Calculated properties

Co₆F₇O₅ (P1) was studied in r²SCAN+U, where its electrons per atom (filled shells, Co 3d) equals 6.9, its band centre from the valence band top (filled shells, Co 3d) equals -3.85 eV, its electrons per atom (filled shells, O 2p) equals 5.0, its band centre from the valence band top (filled shells, O 2p) equals -2.91 eV, its electrons per atom (filled shells, F 2p) equals 5.7 and its band centre from the valence band top (filled shells, F 2p) equals -4.66 eV.
Within r2SCAN, FeMg₅Rh₆ (Immm) is found to have an electrons per atom (filled shells, Fe 3d) of 6.3, a band centre from the Fermi level (filled shells, Fe 3d) of -3.78 eV, an electrons per atom (filled shells, Rh 4d) of 8.8 and a band centre from the Fermi level (filled shells, Rh 4d) of -2.01 eV.
Within r²SCAN+rVV10, Cs₂Cu₂Po₄Ti (C222) is found to have an electrons per atom (filled shells, Cs 5p) of 6.0, a band centre from the valence band top (filled shells, Cs 5p) of -9.25 eV, an electrons per atom (filled shells, Ti 3d) of 2.8, a band centre from the valence band top (filled shells, Ti 3d) of -1.68 eV, an electrons per atom (filled shells, Cu 3d) of 9.8 and a band centre from the valence band top (filled shells, Cu 3d) of -2.21 eV.
C₂CrGa₂Mo₃ (P3m1) was studied in r2SCAN, where its electrons per atom (filled shells, Mo 4d) equals 5.2, its band centre from the Fermi level (filled shells, Mo 4d) equals -3.44 eV, its electrons per atom (filled shells, Cr 3d) equals 5.0, its band centre from the Fermi level (filled shells, Cr 3d) equals -2.41 eV, its electrons per atom (filled shells, Ga 4s) equals 1.1 and its band centre from the Fermi level (filled shells, Ga 4s) equals -6.74 eV.
CaCsInO₃ (Cmcm) was studied in r2SCAN, where its electrons per atom (filled shells, O 2p) equals 5.2 and its band centre from the valence band top (filled shells, O 2p) equals -1.52 eV.
Within r2SCAN, Ag3Ga(PO4)2 (C2/m) is found to have an electrons per atom (filled shells, P 3p) of 1.1, a band centre from the valence band top (filled shells, P 3p) of -6.00 eV, an electrons per atom (filled shells, O 2p) of 5.0 and a band centre from the valence band top (filled shells, O 2p) of -3.72 eV.
Within r²SCAN+U, Ba4Y2Cu6O13 (Fmmm) is found to have an electrons per atom (filled shells, O 2p) of 5.2 and a band centre from the valence band top (filled shells, O 2p) of -2.40 eV.
Within r2SCAN, Sr2In3Sn2 (C2/m) is found to have an electrons per atom (filled shells, In 5s) of 1.3, a band centre from the Fermi level (filled shells, In 5s) of -5.28 eV, an electrons per atom (filled shells, In 5p) of 2.2, a band centre from the Fermi level (filled shells, In 5p) of -2.78 eV, an electrons per atom (filled shells, Sn 5s) of 1.5 and a band centre from the Fermi level (filled shells, Sn 5s) of -7.19 eV.
Within r²SCAN+rVV10, AcI₆In₂Rb (R3) is found to have an electrons per atom (filled shells, Rb 4p) of 6.0, a band centre from the valence band top (filled shells, Rb 4p) of -10.95 eV, an electrons per atom (filled shells, In 5s) of 1.9, a band centre from the valence band top (filled shells, In 5s) of -2.85 eV, an electrons per atom (filled shells, In 5p) of 1.0 and an electrons per atom (filled shells, Ac 6d) of 1.7.
Within r2SCAN, Au₅Sb₃ (P4/mmm) is found to have an electrons per atom (filled shells, Au 5d) of 9.7, a band centre from the Fermi level (filled shells, Au 5d) of -4.33 eV, an electrons per atom (filled shells, Sb 5s) of 1.8, a band centre from the Fermi level (filled shells, Sb 5s) of -9.46 eV, an electrons per atom (filled shells, Sb 5p) of 3.3 and a band centre from the Fermi level (filled shells, Sb 5p) of -3.67 eV.
Within r2SCAN, BiCa₄O₁₃P₃ (P2₁/m) is found to have an electrons per atom (filled shells, O 2p) of 5.1 and a band centre from the valence band top (filled shells, O 2p) of -3.11 eV.
Within r2SCAN, La₄Pd₂Rh (Cm) is found to have an electrons per atom (filled shells, La 5d) of 2.1, a band centre from the Fermi level (filled shells, La 5d) of -1.94 eV, an electrons per atom (filled shells, La 4f) of 0.2, a band centre from the Fermi level (filled shells, La 4f) of -2.12 eV, an electrons per atom (filled shells, Rh 4d) of 8.3 and a band centre from the Fermi level (filled shells, Rh 4d) of -2.50 eV.